Computed values

DFT (LDA) gives wz-AlN:Ca,Ti with 8.33% Ca and 8.33% Ti as percentages of all cation sites ((0001) film at 0% biaxial strain, one quasi-random Al40Ca4Ti4N48 cell, uniform polarization reversal through the layered hexagonal structure) (remark: not checked against measurements) an activation barrier for ferroelectric switching of 323.7 meV per formula unit, an energy of the polarization-reversed state with respect to the starting state, for a fixed dopant arrangement of 14.3 meV per formula unit and a spontaneous polarization Ps (half the switched charge along c) of 127.3 μC cm⁻². r2SCAN-D4/SMD//B3LYP-D4 gives Si–N bond cleavage by aqueous OH⁻ in the silicon nitride cluster model Si(OH)3-NHSiH3 (6 further explicit waters, etchant at 1 mol/L, associative path) (remark: this method missed its lab check; in ωB97M-V/SMD it lies below a neighboring minimum, so is no barrier from that side) a free energy at 25 °C of the third activated complex (cleavage of the Si-N bond) with the separated reactants taken as zero of 11.9 kJ/mol. DFT (r2SCAN) gives a Zn atom (bonded to 4 O; 3.81 Å from the defect) at an O vacancy (charge 0; the missing O was bonded to 3 Ga; nearest metals Ga at 1.3 Å, Ga at 1.8 Å, Ga at 2.9 Å, Zn at 3.4 Å and Ga at 3.5 Å) in gallium zinc oxide (amorphous, 2 Ga per 1 Zn) (remark: such values missed their lab check; a learned potential made the glass; includes a lasting rearrangement of the glass) a ⁶⁷Zn C_Q of -16.6 MHz and a ηQ of 0.21. PBE0-D3(BJ)/SMD//B3LYP-D4 predicts that Si–N bond cleavage by aqueous OH⁻ in the silicon nitride cluster model Si(NH2)2(OH)-NHSiH3 (6 further explicit waters, etchant at 1 mol/L, associative path) (remark: this method missed its lab check; in ωB97M-V/SMD it lies below a neighboring minimum, so is no barrier from that side) has a free energy of the H-transfer transition state TS3 relative to the isolated reactants at 25 °C of -3.9 kJ/mol. HSE06-D3(BJ)//r2SCAN+rVV10 predicts that the etch step *Al + *NH2 + HCl(g) → *Al-Cl + NH3(g) (HCl turning NH2 into NH3; once the site has reacted with 1 HCl) on AlN(10-10), with one F on each top Al and one H on each top N (0.93 nm² cell) (remark: not checked against measurements; includes a rearrangement after desorption; includes the relief of any strain from the step before) has an E_des of the gaseous product of -0.20 eV. PBE0-D3(BJ)/SMD//B3LYP-D4 gives Hf–O bond cleavage by F⁻ in the hafnium silicate cluster model Hf(OSiH3)2(OH)-OSiH3 in aqueous solution (3 further explicit waters, etchant at 1 mol/L, a path on which the metal first binds the new group) (remark: this method missed its lab check; the metal has fewer neighbors than in many solids, so may react far more easily than its film; the metal may hold too few waters; ωB97M-V's barriers on metals are below measured ones; forms with a further bridge, which can be much lower, were left out) an overall free-energy barrier ΔG‡ (25 °C, largest climb from the reactants or any earlier minimum) of 58.4 kJ/mol and a base-10 logarithm of the per-bond Eyring rate in s⁻¹ at 25 °C and an etchant concentration of 1 mol L⁻¹ of 2.6. rev-vdW-DF2//r2SCAN+rVV10 predicts that the etch step (*Si)SiH3 + *Ge-H → *Si-*Ge + SiH4(g) (SiH4 leaving, with a neighbour's H; once the site has reacted with 2 H2) on H-terminated Si0.5Ge0.5(100)-(2×1) with one H per dimer atom (at the Si that starts bonded to H at 1.48, H at 1.49, H at 1.49 and Si at 2.35 Å, whose 2.35 Å bond breaks, 1.22 nm² cell) (remark: r2SCAN+rVV10 missed its lab check on barriers; a lower path may exist; one random arrangement of the alloy) has an activation barrier of 1.92 eV and an overall reaction barrier, taken as the greatest climb from any state to a later one on the energy profile including desorption of 1.92 eV. ωB97M-V/SMD//B3LYP-D4 gives aqueous Si-N scission of Si(NH2)2(OH)-N(SiH3)2 (SiN cluster model) by 2 HF (3 further explicit waters, etchant at 1 mol/L, its parts already together, associative path) (remark: this method missed its lab check) an Eel(reactant complex) − Eel(separated reactants) of -72.2 kJ/mol, a ΔE_elec of TS1 (Si–F formation, H transfer) vs. separated reactants of -61.2 kJ/mol, a relative electronic energy of the first intermediate (adduct, separated reactants = 0) of -112.2 kJ/mol, a ΔE_elec of transition state TS2 (2-fold H transfer) vs. separated reactants of -98.9 kJ/mol, an electronic energy change on forming the second intermediate (an adduct) from the isolated reactants of -148.9 kJ/mol and a ΔEel(TS3, Si–F formation) vs. separated reactants of -135.7 kJ/mol. DFT (r2SCAN) predicts that a Ga atom (bonded to 5 O at 1.84 to 2.00 Å) in indium gallium oxide (amorphous, 1 In per 2 Ga) (defect-free, quenched sample 5) (remark: such values missed their lab check; a learned potential made the glass) has a ⁷¹Ga quadrupolar coupling constant C_Q of -15.8 MHz and a ηQ of 0.88. optB88-vdW//rev-vdW-DF2 predicts that the reaction AlH3(N(CH3)3)* → AlH3* + N(CH3)3* on Al/Cu-terminated η2-CuAl(001) (axes b < c < a) (remark: the same calculation in rev-vdW-DF2 missed its lab check; the saddle has no imaginary mode on a rigid slab) has a forward barrier Ea,fwd, referenced to the adsorbed reactant of 1.37 eV and a transition-state energy referenced to the vapor-phase reactant of -0.80 eV. harmonic transition-state theory on r2SCAN+rVV10//rev-vdW-DF2 predicts that the reaction W(C6H6)2* + O* → W(C6H6)* + cyclo[CH(O)CHCHCHCHCH]* on W(110) (remark: the same calculation in rev-vdW-DF2 missed its lab check on barriers; only an estimate, as no saddle converged) has a log10 of the site-normalized forward rate constant in s⁻¹ at unit coverages, 200 °C of -4.0, a log10 of the site-normalized forward rate constant in s⁻¹ at unit coverages, 300 °C of -1.1 and a log10 of the site-normalized forward rate constant in s⁻¹ at unit coverages, 400 °C of 0.9. r2SCAN+rVV10 predicts that N2O on clean Cu(100) (coverage 0.99 per nm², intact) (remark: this method missed its lab check; at best metastable, as a reacted form is lower in r2SCAN+rVV10) has an adsorption energy E_ads (negative = exothermic) of -0.52 eV.